First-principles data

At the r2SCAN (VASP) level, Sc substituting for Al at the (111) antiphase boundary in cubic Al3Sc (scandium trialuminide) (space group #221) (1/2[1-10] translation across the fault plane) shows a local magnetic moment on Sc in the bulk-like region away from the fault of 0.14 Bohr magnetons.